r2SCAN+rVV10 predicts that a ferroelectric o-phase (Pca21) Hf₀.₅Zr₀.₅O₂ (001) layer between two grounded O-terminated RuO₂ (100) contacts (6 cation planes thick, ordered alloy, rutile RuO2 strained to fit the film, abrupt single-domain model, polarization counted from cubic fluorite, polarity named as it started, at the interface that the polarization points away from) (remark: not checked against measurements; the film distorted out of its phase; the film reconstructed here) has an areal density of contacts from the film's Zr to the electrode's O of 5.0 per nm², a shortest length of contacts from the film's Zr to the electrode's O of 2.11 Å, a mean length of contacts from the film's Zr to the electrode's O of 2.27 Å, an areal density of contacts from the film's Zr to the electrode's Ru of 8.8 per nm², a shortest length of contacts from the film's Zr to the electrode's Ru of 2.90 Å and a mean length of contacts from the film's Zr to the electrode's Ru of 3.42 Å.